Formula; Symmetry; Method; Result
hexagonal SrRu2O6; No. 193; GGA-PBEsol; lowest zone-centre optic mode frequency (negative when imaginary) 56.34 cm⁻¹
monoclinic MnFe4Ni3; No. 5; r²SCAN; average volume per atom 11.7 Å³/atom